r2SCAN gives Sc5Co4Zn in P4/mmm, No. 123 a resistivity times mean free path along worst axis of 134 ×10⁻¹⁶ Ω m². r2SCAN gives Sc2HfIr in Cmcm, No. 63 a resistivity times mean free path along worst axis of 45.2 ×10⁻¹⁶ Ω m².